Relaxed structures from a DFT study of P on Si's site at the C core of the 90° Shockley partial in SiC (F-43m)

They can include metastable forms and reference structures, such as a clean host or a free molecule. Learned potentials proposed many of the starting structures, and made any amorphous part.

The defect in the dipole's cell (C288PSi287, charge -1), relaxed in r2SCAN:
576
Lattice="15.0888 -15.1411 0.0158 16.9147 15.1411 -0.0209 0 0 12.3218" pbc="T T T"
Si 17.454 -12.284 0.012
C 12.051 -10.416 0.01
Si 13.832 -9.776 0.009
C 8.441 -7.882 0.016
C 13.82 -7.884 0.007
Si 15.604 -7.252 0.006
Si 20.897 -7.255 0.006
C 15.646 -5.366 0.004
C 20.922 -5.381 0.008
Si 22.679 -4.773 0.028
Si 6.601 -4.695 0.011
Si 17.429 -4.73 0.004
C 22.75 -2.899 0.027
C 27.841 -2.919 0.006
C 6.524 -2.802 0.006
C 12.195 -2.825 0.001
C 17.537 -2.845 0.001
Si 2.873 -2.196 0.011
Si 14.034 -2.199 0.003
C 2.612 -0.308 0.032
C 14.296 -0.315 0.004
Si 0.808 0.322 0.004
Si 6.05 0.361 0.017
C 16.282 2.212 -0.001
C 27.263 2.157 0.004
Si 18.081 2.842 -0.005
Si 29.039 2.831 -0.007
Si 12.828 2.894 0.001
C 18.156 4.735 0.001
C 23.549 4.681 0.028
C 12.866 4.764 0.006
Si 25.349 5.333 0.005
Si 14.632 5.373 0.003
Si 19.951 5.354 0.004
C 9.331 7.254 -0.01
C 14.634 7.254 0.006
C 19.967 7.254 0.002
Si 11.102 7.849 0.017
Si 16.401 7.885 0
Si 21.756 7.888 0.007
C 11.065 9.713 0.04
C 16.36 9.774 -0.004
C 21.73 9.791 -0.004
Si 12.822 10.354 0.002
Si 18.126 10.408 -0.008
C 18.027 12.298 -0.015
Si 14.468 12.907 -0.018
Si 10.917 0.495 0.14
Si 23.538 2.756 0.063
Si 24.519 -2.32 0.176
C 25.053 -0.499 0.604
Si 8.818 0.502 1.165
C 26.588 -0.495 1.314
C 9.409 -2.734 1.45
C 13.048 -12.936 1.546
Si 14.81 -12.294 1.55
C 14.734 -10.407 1.549
C 20.027 -10.366 1.531
Si 16.5 -9.77 1.548
C 11.128 -7.888 1.547
C 16.487 -7.886 1.546
C 21.77 -7.881 1.538
Si 12.927 -7.252 1.549
Si 18.254 -7.248 1.545
C 12.966 -5.354 1.547
C 18.288 -5.369 1.544
C 23.536 -5.444 1.55
C 7.549 -5.297 1.548
Si 9.369 -4.661 1.51
Si 14.771 -4.728 1.545
C 20.146 -2.868 1.54
C 14.879 -2.84 1.548
Si 11.341 -2.152 1.526
Si 16.692 -2.203 1.541
C 22.171 -0.381 1.49
C 16.939 -0.319 1.527
Si 18.758 0.314 1.499
Si 30.17 0.312 1.51
C 3.257 2.229 1.533
C 13.65 2.22 1.542
C 18.963 2.201 1.529
C 8.448 2.319 1.466
Si 15.43 2.847 1.541
Si 20.792 2.804 1.533
Si 4.979 2.904 1.517
Si 10.201 2.946 1.524
C 15.497 4.737 1.543
C 20.849 4.71 1.542
C 26.242 4.666 1.539
C 10.216 4.801 1.536
Si 6.692 5.401 1.509
Si 11.989 5.379 1.544
Si 17.277 5.366 1.541
C 17.29 7.26 1.541
C 22.667 7.253 1.549
Si 13.746 7.87 1.546
Si 19.072 7.89 1.54
C 13.705 9.748 1.546
C 19.039 9.788 1.536
Si 15.458 10.393 1.535
Si 20.82 10.43 1.535
C 15.366 12.279 1.523
Si 17.107 12.929 1.523
C 16.883 14.82 1.518
Si 11.128 -9.802 1.551
Si 23.537 -7.293 1.55
Si 7.544 -7.231 1.558
Si 25.285 -4.836 1.625
Si 20.055 -4.748 1.551
C 3.822 -2.812 1.555
Si 21.915 -2.265 1.558
Si 26.962 -2.329 1.554
Si 5.61 -2.145 1.569
C 5.334 -0.256 1.613
C 11.76 -0.297 1.591
Si 3.479 0.343 1.564
Si 13.507 0.326 1.562
Si 26.264 2.73 1.552
Si 22.654 5.33 1.567
C 11.983 7.245 1.555
C 25.26 -2.995 1.716
C 24.381 2.108 1.655
Si 23.915 0.236 1.867
C 9.094 -0.276 2.894
Si 8.603 -2.106 3.022
C 29.275 -0.337 3.01
Si 21.335 0.273 3.019
Si 27.399 0.267 2.962
Si 7.577 2.946 3.014
C 7.576 4.803 3.042
C 15.711 -12.927 3.089
Si 17.46 -12.286 3.092
C 12.047 -10.423 3.089
C 17.391 -10.403 3.087
Si 13.83 -9.78 3.088
Si 19.144 -9.759 3.082
C 8.441 -7.884 3.096
C 13.82 -7.889 3.087
C 19.126 -7.887 3.083
Si 15.602 -7.255 3.086
Si 20.886 -7.272 3.08
Si 10.236 -7.229 3.084
C 15.643 -5.368 3.085
C 20.899 -5.415 3.086
C 10.258 -5.304 3.071
Si 22.659 -4.841 3.092
Si 12.082 -4.704 3.087
Si 17.424 -4.731 3.084
Si 6.653 -4.638 3.094
C 22.674 -3.018 3.089
C 27.844 -2.904 3.101
C 12.165 -2.807 3.097
C 17.533 -2.849 3.081
C 6.644 -2.669 3.092
Si 2.865 -2.199 3.088
Si 14.027 -2.192 3.092
Si 19.316 -2.219 3.078
C 2.62 -0.307 3.087
C 14.302 -0.312 3.113
C 19.547 -0.333 3.057
Si 0.819 0.323 3.07
Si 10.871 0.348 3.092
Si 16.107 0.32 3.087
C 11.015 2.243 3.061
C 16.289 2.211 3.079
C 21.659 2.158 3.096
C 27.239 2.163 3.064
C 5.82 2.352 3.068
Si 18.088 2.84 3.074
Si 29.028 2.821 3.06
Si 12.793 2.852 3.077
C 12.845 4.737 3.084
C 18.162 4.736 3.078
C 23.546 4.683 3.128
Si 25.349 5.33 3.086
Si 9.339 5.4 3.074
Si 14.62 5.361 3.082
Si 19.958 5.357 3.083
C 14.625 7.245 3.085
C 9.332 7.256 3.083
C 19.977 7.264 3.08
Si 11.103 7.846 3.102
Si 16.395 7.88 3.08
Si 21.771 7.904 3.084
C 11.082 9.7 3.129
C 16.354 9.77 3.076
C 21.761 9.829 3.075
Si 12.821 10.358 3.093
Si 18.121 10.405 3.073
C 18.022 12.295 3.064
Si 14.462 12.916 3.055
Si 6.014 0.5 3.216
Si 23.528 2.761 3.185
Si 24.353 -2.344 3.267
C 23.846 -0.515 3.729
Si 8.108 0.509 4.25
C 22.306 -0.501 4.404
C 26.733 -0.381 4.546
C 8.437 2.322 4.55
C 13.034 -12.94 4.622
Si 14.804 -12.299 4.628
C 14.73 -10.411 4.629
C 20.025 -10.363 4.631
Si 11.146 -9.779 4.63
Si 16.498 -9.773 4.627
C 11.138 -7.875 4.624
C 16.484 -7.888 4.627
C 21.772 -7.879 4.622
Si 18.25 -7.252 4.623
Si 23.538 -7.282 4.638
Si 7.543 -7.231 4.637
Si 12.932 -7.247 4.625
C 12.971 -5.354 4.624
C 18.283 -5.376 4.626
C 7.549 -5.301 4.633
Si 20.05 -4.76 4.619
Si 9.366 -4.664 4.623
Si 14.774 -4.729 4.627
C 20.132 -2.89 4.621
C 3.805 -2.831 4.623
C 14.886 -2.844 4.626
C 9.402 -2.735 4.62
Si 21.897 -2.323 4.607
Si 26.957 -2.271 4.63
Si 16.695 -2.203 4.621
Si 5.575 -2.146 4.628
C 16.943 -0.32 4.623
Si 3.416 0.335 4.646
Si 13.442 0.338 4.646
Si 18.74 0.317 4.604
Si 30.15 0.31 4.569
C 3.25 2.229 4.622
C 13.639 2.222 4.621
C 18.952 2.206 4.618
Si 15.427 2.844 4.618
Si 20.774 2.82 4.622
Si 26.334 2.809 4.637
Si 4.975 2.909 4.62
Si 10.195 2.902 4.6
C 15.495 4.735 4.621
C 20.842 4.721 4.628
C 26.277 4.711 4.622
C 10.211 4.773 4.611
Si 22.646 5.341 4.648
Si 6.693 5.4 4.593
Si 11.984 5.369 4.627
Si 17.277 5.363 4.619
C 11.981 7.238 4.64
C 17.288 7.256 4.619
C 22.664 7.26 4.63
Si 13.745 7.864 4.627
Si 19.07 7.885 4.619
C 13.707 9.741 4.629
C 19.035 9.78 4.613
Si 15.458 10.395 4.616
Si 20.815 10.421 4.613
C 15.365 12.285 4.601
Si 17.107 12.931 4.601
C 16.885 14.823 4.584
C 23.538 -5.427 4.654
Si 25.294 -4.824 4.684
C 25.274 -2.974 4.74
Si 11.298 -2.154 4.653
C 5.161 -0.282 4.682
C 11.577 -0.268 4.694
C 24.554 2.142 4.741
Si 24.986 0.263 4.95
C 7.824 -0.282 5.961
Si 21.508 0.259 6.05
Si 19.328 -2.213 6.15
Si 8.323 -2.138 6.094
C 19.637 -0.337 6.104
C 29.358 -0.341 6.125
Si 27.565 0.266 6.079
C 21.69 2.155 6.14
C 5.871 2.258 6.145
Si 7.587 2.933 6.102
C 7.575 4.792 6.128
C 18.027 12.298 6.145
Si 14.468 12.907 6.142
C 15.705 -12.927 6.17
Si 17.454 -12.284 6.172
C 12.051 -10.416 6.171
C 17.391 -10.397 6.169
Si 13.833 -9.776 6.171
Si 19.142 -9.742 6.162
C 8.441 -7.881 6.178
C 13.821 -7.884 6.169
C 19.132 -7.869 6.164
Si 15.605 -7.252 6.168
Si 20.897 -7.255 6.159
Si 10.239 -7.24 6.165
C 15.647 -5.366 6.17
C 20.922 -5.38 6.166
C 10.271 -5.329 6.152
Si 22.679 -4.773 6.176
Si 6.601 -4.695 6.172
Si 12.091 -4.714 6.163
Si 17.43 -4.729 6.166
C 22.751 -2.899 6.184
C 27.84 -2.918 6.168
C 6.524 -2.802 6.167
C 12.196 -2.825 6.162
C 17.538 -2.845 6.164
Si 2.873 -2.196 6.172
Si 14.034 -2.199 6.164
C 2.612 -0.308 6.193
C 14.297 -0.315 6.165
Si 0.808 0.322 6.165
Si 16.096 0.323 6.153
Si 6.05 0.361 6.177
C 16.282 2.212 6.159
C 27.264 2.157 6.165
C 11.072 2.345 6.154
Si 18.081 2.842 6.156
Si 23.538 2.757 6.225
Si 29.04 2.832 6.154
Si 12.828 2.894 6.161
C 18.156 4.735 6.161
C 23.549 4.683 6.19
C 12.866 4.764 6.166
Si 25.349 5.333 6.166
Si 9.34 5.389 6.151
Si 14.632 5.373 6.163
Si 19.951 5.354 6.165
C 9.33 7.255 6.166
C 14.634 7.255 6.166
C 19.967 7.255 6.163
Si 11.101 7.85 6.183
Si 16.401 7.885 6.16
Si 21.756 7.888 6.167
C 11.064 9.715 6.215
C 16.36 9.774 6.156
C 21.73 9.791 6.157
Si 12.821 10.355 6.169
Si 18.126 10.408 6.153
Si 24.52 -2.318 6.328
Si 10.917 0.495 6.3
C 25.056 -0.5 6.763
Si 8.818 0.502 7.326
C 26.589 -0.494 7.475
C 9.409 -2.734 7.611
C 8.448 2.319 7.627
C 13.049 -12.936 7.707
Si 14.811 -12.293 7.711
C 14.736 -10.406 7.71
C 20.027 -10.364 7.692
Si 11.128 -9.802 7.712
Si 16.502 -9.768 7.709
C 11.128 -7.888 7.708
C 16.491 -7.884 7.708
C 21.771 -7.88 7.699
Si 12.927 -7.252 7.71
Si 23.536 -7.304 7.722
Si 7.544 -7.231 7.719
Si 18.258 -7.247 7.704
C 12.966 -5.354 7.709
C 18.302 -5.368 7.713
C 7.549 -5.297 7.708
Si 9.368 -4.662 7.671
Si 14.771 -4.727 7.708
Si 20.062 -4.738 7.693
C 20.149 -2.866 7.703
C 3.823 -2.812 7.716
C 14.879 -2.839 7.71
Si 21.912 -2.27 7.701
Si 26.966 -2.326 7.714
Si 11.34 -2.152 7.687
Si 16.691 -2.202 7.702
Si 5.61 -2.145 7.729
C 22.174 -0.391 7.655
C 16.938 -0.318 7.688
Si 3.479 0.343 7.725
Si 13.507 0.326 7.722
Si 18.757 0.314 7.658
Si 30.171 0.313 7.671
C 3.257 2.23 7.694
C 13.65 2.22 7.703
C 18.963 2.202 7.69
Si 26.265 2.73 7.713
Si 15.43 2.847 7.702
Si 20.791 2.804 7.694
Si 4.979 2.904 7.678
Si 10.202 2.943 7.686
C 15.497 4.737 7.703
C 20.848 4.71 7.704
C 26.242 4.666 7.7
C 10.218 4.796 7.699
Si 22.653 5.33 7.728
Si 6.693 5.398 7.668
Si 11.991 5.377 7.705
Si 17.277 5.366 7.702
C 11.986 7.243 7.717
C 17.29 7.26 7.701
C 22.666 7.253 7.71
Si 13.749 7.869 7.708
Si 19.072 7.89 7.701
C 13.71 9.748 7.709
C 19.039 9.788 7.696
Si 15.462 10.394 7.696
Si 20.821 10.43 7.696
C 15.367 12.28 7.684
Si 17.107 12.93 7.684
C 16.884 14.821 7.679
C 23.508 -5.423 7.775
Si 25.297 -4.828 7.795
C 5.334 -0.256 7.774
C 11.76 -0.297 7.752
C 24.38 2.106 7.818
C 25.258 -2.992 7.877
Si 23.918 0.233 8.025
C 9.094 -0.276 9.055
Si 27.4 0.267 9.123
C 15.713 -12.925 9.25
C 12.047 -10.423 9.25
C 17.395 -10.397 9.248
Si 13.831 -9.78 9.249
Si 19.148 -9.756 9.243
C 13.821 -7.888 9.248
C 19.136 -7.874 9.245
Si 15.604 -7.253 9.247
Si 20.901 -7.283 9.242
Si 10.236 -7.23 9.245
C 15.646 -5.367 9.246
C 20.962 -5.393 9.248
C 10.257 -5.304 9.232
Si 12.081 -4.704 9.248
Si 17.428 -4.728 9.245
C 17.534 -2.848 9.242
Si 2.866 -2.198 9.249
Si 19.314 -2.216 9.24
Si 8.603 -2.106 9.183
C 2.621 -0.306 9.248
C 19.545 -0.334 9.218
C 29.275 -0.337 9.171
Si 0.82 0.324 9.231
Si 16.106 0.321 9.248
Si 21.332 0.269 9.178
C 11.016 2.24 9.222
C 16.288 2.212 9.24
C 27.24 2.162 9.225
C 5.82 2.353 9.229
Si 18.087 2.841 9.234
Si 29.029 2.821 9.221
Si 7.577 2.944 9.175
Si 12.794 2.851 9.238
C 12.847 4.735 9.245
C 18.161 4.736 9.239
C 7.577 4.803 9.203
Si 25.349 5.329 9.247
Si 9.342 5.392 9.234
Si 14.622 5.36 9.243
Si 19.957 5.357 9.243
C 14.628 7.244 9.246
C 9.336 7.252 9.243
C 19.977 7.265 9.241
Si 16.397 7.88 9.241
Si 21.771 7.904 9.245
C 16.357 9.77 9.237
C 21.761 9.829 9.236
Si 18.123 10.405 9.234
C 18.023 12.296 9.225
Si 14.464 12.917 9.216
Si 17.462 -12.283 9.253
C 8.441 -7.884 9.257
P 22.663 -4.834 9.256
Si 6.653 -4.638 9.255
C 22.679 -3.072 9.258
C 27.845 -2.905 9.262
C 12.164 -2.807 9.258
C 6.644 -2.669 9.253
Si 14.026 -2.192 9.252
C 14.301 -0.311 9.274
Si 10.871 0.347 9.253
C 21.659 2.154 9.257
Si 23.527 2.759 9.345
C 23.546 4.681 9.289
Si 11.11 7.842 9.263
C 11.088 9.698 9.29
Si 12.83 10.357 9.254
Si 24.368 -2.35 9.43
Si 6.014 0.5 9.376
C 23.843 -0.534 9.886
Si 8.108 0.508 10.411
C 22.304 -0.52 10.553
C 26.731 -0.383 10.706
Si 30.15 0.31 10.731
C 8.437 2.322 10.71
C 16.886 14.824 10.744
C 13.035 -12.939 10.783
Si 14.805 -12.299 10.789
C 14.732 -10.41 10.79
C 20.026 -10.362 10.792
Si 11.145 -9.78 10.791
Si 16.5 -9.771 10.789
C 11.137 -7.875 10.784
C 16.487 -7.887 10.787
C 21.773 -7.879 10.784
Si 18.254 -7.251 10.787
Si 23.537 -7.295 10.789
Si 7.543 -7.232 10.798
Si 12.932 -7.247 10.786
C 12.97 -5.354 10.783
C 18.296 -5.375 10.779
C 23.51 -5.408 10.754
C 7.549 -5.301 10.794
Si 20.056 -4.751 10.8
Si 25.306 -4.818 10.835
Si 9.365 -4.664 10.784
Si 14.773 -4.728 10.786
C 20.133 -2.889 10.782
C 3.805 -2.831 10.784
C 14.885 -2.844 10.786
C 9.402 -2.735 10.781
Si 21.893 -2.331 10.789
Si 26.961 -2.27 10.793
Si 11.298 -2.154 10.814
Si 16.694 -2.202 10.782
Si 5.575 -2.146 10.789
C 5.161 -0.281 10.843
C 16.941 -0.319 10.783
Si 3.417 0.335 10.807
Si 13.442 0.338 10.808
Si 18.738 0.317 10.766
C 3.251 2.23 10.783
C 13.639 2.222 10.782
C 18.951 2.206 10.778
Si 15.427 2.844 10.779
Si 20.773 2.82 10.781
Si 26.333 2.806 10.797
Si 4.975 2.909 10.781
Si 10.196 2.898 10.76
C 15.495 4.735 10.783
C 20.841 4.721 10.787
C 26.275 4.709 10.782
C 10.214 4.769 10.77
Si 22.646 5.341 10.809
Si 6.694 5.395 10.756
Si 11.986 5.366 10.787
Si 17.277 5.363 10.78
C 11.985 7.235 10.799
C 17.289 7.256 10.781
C 22.664 7.259 10.791
Si 13.749 7.863 10.788
Si 19.07 7.885 10.781
C 13.712 9.74 10.788
C 19.035 9.781 10.774
Si 15.461 10.395 10.776
Si 20.815 10.421 10.775
C 15.366 12.285 10.762
Si 17.108 12.931 10.762
C 25.276 -2.976 10.903
C 11.577 -0.268 10.856
C 24.551 2.134 10.898
Si 24.984 0.255 11.111
C 7.824 -0.282 12.122
Si 21.504 0.259 12.213
Si 27.563 0.265 12.241
C 15.705 -12.927 12.331
C 17.391 -10.398 12.33
Si 19.142 -9.742 12.325
C 19.132 -7.869 12.326
Si 10.239 -7.24 12.325
C 10.271 -5.329 12.312
Si 12.091 -4.714 12.324
Si 19.327 -2.214 12.318
Si 8.323 -2.138 12.255
C 19.635 -0.338 12.263
C 29.357 -0.341 12.286
Si 16.095 0.323 12.314
C 21.689 2.155 12.296
C 5.871 2.258 12.306
C 11.072 2.345 12.315
Si 7.587 2.932 12.264
C 7.576 4.792 12.289
Si 9.34 5.389 12.306
